{"compound": "PbCl2-type barium bromide chloride", "method": "r2SCAN+rVV10", "rms displacement at 298 K (Ba, a) [Å]": 0.153, "rms displacement at 298 K (Ba, b) [Å]": 0.149, "rms displacement at 298 K (Ba, c) [Å]": 0.151, "rms displacement at 298 K (Br, a) [Å]": 0.163, "rms displacement at 298 K (Br, b) [Å]": 0.147, "rms displacement at 298 K (Br, c) [Å]": 0.141}
{"compound": "Ba2CaTeO6", "space_group": "Fm-3m", "system": "holes", "method": "r2SCAN+SOC", "Seebeck coefficient at 300 K (doping 1e+18 per cm³) [μV/K]": 758, "Seebeck coefficient at 300 K (doping 1e+19 per cm³) [μV/K]": 559, "Seebeck coefficient at 300 K (doping 1e+20 per cm³) [μV/K]": 362, "Seebeck coefficient at 300 K (doping 1e+21 per cm³) [μV/K]": 173}